First-principles data

[ωB97X-D3(BJ)] RuHCl₃···AlH₂Cl product complex formed by gas-phase ligand exchange between RuCl₄ and AlH₃, spin singlet: d(Ru–Al) of the additional bond between the reactants = 2.60 Å, Mayer bond order for the additional inter-reactant Ru-Al bond = 0.43, d(Ru–H) of the additional bond between the reactants = 1.57 Å, Mayer bond order for the additional inter-reactant Ru-H bond = 0.71, d(Cl–Al) of the additional bond between the reactants = 2.17 Å, Mayer bond order for the additional inter-reactant Cl-Al bond = 0.82